DFT results

Compound, Space group, Theory, Result
Zr4RhAg, "P4/mmm, tetragonal", DFT (r2SCAN), interband ε2 (3 eV) 14; interband ε2 (5 eV) 8.7
PrCu2Ge2, I4/mmm, DFT (r2SCAN), interband ε2 (3 eV) 13; interband ε2 (5 eV) 10
Sc2CoCuGa4, Amm2, DFT (r2SCAN), interband ε2 (0.5 eV) 38; interband ε2 (0.75 eV) 28; interband ε2 (1 eV) 29; interband ε2 (1.25 eV) 24; interband ε2 (1.5 eV) 29; interband ε2 (2 eV) 22
La2Ir4AgGe3, "P-4m2, tetragonal", DFT (r2SCAN), interband ε2 (0.5 eV) 45; interband ε2 (0.75 eV) 29; interband ε2 (1 eV) 23; interband ε2 (1.25 eV) 30; interband ε2 (1.5 eV) 27; interband ε2 (2 eV) 20
Y3In, "Immm, orthorhombic", DFT (r2SCAN), interband ε2 (3 eV) 11; interband ε2 (5 eV) 6.8
Ag2AuZn, "I4/mmm, tetragonal", DFT (r2SCAN), interband ε2 (0.5 eV) 84; interband ε2 (0.75 eV) 54; interband ε2 (1 eV) 30; interband ε2 (1.25 eV) 14; interband ε2 (1.5 eV) 7.8; interband ε2 (2 eV) 2.8
Ti3Ir2Ga3, "P-62m, hexagonal", DFT (r2SCAN), interband ε2 (3 eV) 20; interband ε2 (5 eV) 12
Ca3Pd5Ga2, P4/mbm, DFT (r2SCAN), interband ε2 (3 eV) 4.8; interband ε2 (5 eV) 5.2